Calculated properties

Q: What does HSE give for CaGeO3 perovskite in Pnma?
A: The computed electronic band gap is 3.89 eV.